Calculated properties

* perovskite polymorph of SrTiO₃, (001) film clamped to the lattice of SrNbO3, space group Ima2, pseudocubic axes a ≤ b: PBEsol (remark: not checked against measurements; the cell is polar, so this may be a frozen ferroelectric's response; omits the quantum motion that keeps real SrTiO3 non-polar) ionic polarisation using formal charges 31.9 μC/cm2
* adsorbed N atom on the Al(111) surface, 2.0 × 10¹⁴ N atoms/cm², lowest-energy position: r2SCAN+rVV10 on rescaled rev-vdW-DF2 geometries (remark: the same calculation in rev-vdW-DF2 missed its lab check on pure metals) adsorption energy for NH₃(g) + * → N* + 3/2 H₂(g) (negative if exothermic) -0.27 eV
* gas-phase dissociative electron attachment e⁻ + CoMe(CO) → Co(CO)⁻ + CH3: ωB97M-V//ωB97X-D3(BJ) (remark: not checked against measurements; spin-contaminated) thermodynamic threshold (T = 0 K) 2.19 eV
* O at the (10-12)[1-210] symmetric tilt grain boundary in hcp Ru, interstitial, 5.84 solute atoms per nm²: r2SCAN closest O-Ru approach 2.00 Å, q_Bader(O solute) -0.98 e, dilation normal to the GB plane relative to the clean GB 0.46 Å